Σ5 (310)[001] symmetric tilt coincidence-site-lattice boundary in CsCl-type RuAl with Si occupying the Al site, lowest-energy site, one solute atom per 0.84 nm²
functional: r²SCAN
closest Si-Ru separation at the solute atom: 2.36 Å
closest Si-Al separation at the solute atom: 2.76 Å
Q_Bader(Si solute): 0.70 e
atomic volume of the Si solute (Voronoi): 12.5 Å3